r2SCAN+rVV10 gives a shorted capacitor of wurtzite Al0.67Sc0.33N (0001) on Pt(111) and under Hf-ended HfN(111) (8 cation planes thick, ordered alloy with zigzag chains of the rarer cation, fcc Pt and rock-salt HfN strained to fit the film, abrupt single-domain model, polarized toward the top interface, at the interface that the polarization points away from) (remark: not checked against measurements) an areal density of Al(film)–Pt(electrode) contacts of 21.7 per nm², a d_min(Al_film–Pt_electrode) of 3.00 angstrom and a mean contact distance between the film's aluminum and the electrode's platinum atoms of 3.03 angstrom.